the gas-phase ion-pair formation e⁻ + SiFI2 → SiFI⁺ + I⁻ + e⁻; r2SCAN-D4//ωB97X-D3(BJ) (remark: not checked against measurements); thermochemical onset at 0 K 7.91 eV
EI fragmentation pathway CaBr + e⁻ → Ca⁺ + Br + 2e⁻ (gas phase); B2GP-PLYP-D3(BJ)//ωB97X-D3(BJ) (remark: not checked against measurements); thermochemical onset at 0 K 9.57 eV
ionizing collision of an electron with a free CF3CF2CH3 molecule producing CF3CF2CH2 + H⁺ + 2e, parent molecule: 1,1,1,2,2-pentafluoropropane; r2SCAN-D4//ωB97X-D3(BJ); thermochemical onset at 0 K 17.85 eV
the gas-phase dissociative electron attachment e⁻ + TaH2F → TaHF⁻ + H; ωB97M-V//ωB97X-D3(BJ) (remark: not checked against measurements); thermochemical onset at 0 K 2.18 eV